crystal  symmetry  system  method  remark  E$_{int}$ of the pair (< 0 for attraction) [eV]
triclinic Al$_{3}$B$_{4}$CGaN$_{7}$  P1, triclinic  middle pair  r2SCAN  doubtful: the cells may differ in a second way, such as a distortion that only some of them made, so their differences needn't come from the stated change  -4.446
W9Mo2Si16  P1  close pair  PBEsol  doubtful  -1.603
tetragonal Pd$_{7}$WAl$_{16}$ intermetallic  P4/mmm, tetragonal  well-separated dopants  HSE06  doubtful: it includes the strain energy of another functional's geometry  -0.189
Ga3B15P16O2  Cm  middle pair  HSE06  doubtful: it includes the strain energy of another functional's geometry  -5.775
monoclinic Ti$_{4}$In$_{9}$Hg intermetallic  Pm, monoclinic  well-separated dopants  r2SCAN+SOC  doubtful: it includes the strain energy of another functional's geometry  0.023
orthorhombic iron ruthenium silicide Fe$_{4}$RuSi$_{7}$  Amm2, orthorhombic  well-separated dopants  HSE06  doubtful: it includes the strain energy of another functional's geometry  1.210
trigonal gallium aluminum indium antimonide Ga$_{3}$Al$_{19}$In$_{2}$Sb$_{24}$  P31m, trigonal  middle pair  r2SCAN+D3(BJ)-ATM  -  -0.032
rhombohedral Ge$_{2}$Si$_{13}$Yb$_{9}$  R3, rhombohedral  well-separated dopants  HSE06  doubtful: it includes the strain energy of another functional's geometry  0.011
monoclinic Nb$_{9}$Pd$_{25}$Au$_{2}$ intermetallic  C2, monoclinic  well-separated dopants  PET-OMAD-S (machine-learned potential)  -  0.022
rhombohedral As$_{7}$Pb$_{2}$Sb$_{7}$Y$_{12}$  R$\bar{3}$, rhombohedral  well-separated dopants  PET-MAD-S 1.6 (machine-learned potential)  -  -0.007
Pd11SiIn4  Immm  middle pair  r2SCAN+SOC  doubtful: it includes the strain energy of another functional's geometry  -0.629
YIn7P8  Fmmm  close pair  r2SCAN  doubtful  -0.081